hybrid DFT (HSE06) predicts that a (11-20) slab of KInSbH (R3m) (11.3 Å film) has an E_vac − E_VBM of 4.24 eV. r²SCAN+SOC predicts that a (001) slab of intermetallic CuSn2 (Pnma) (5.9 Å film) has a surface energy of 0.35 J/m^2.